formula & symmetry & case & functional & result \\
\hline
InTa3Se6 & P-62m & - & GGA-PBEsol & mean atomic volume 24.6 Å3/atom \\
monoclinic Nb$_{2}$LaSrO$_{3}$N$_{3}$ & Pm & (001) facet & r²SCAN & surface energy σ 1.32 J m-2 \\
pyrite-type copper disulfide & - & - & r2SCAN, with independent particles & imaginary part of the film's refractive index at 193 nm 1.26; real part of the film's complex refractive index at 193 nm 2.61 \\
MgSiAs2 & P-42c & (101) surface & r²SCAN & surface energy σ 0.81 J m-2 \\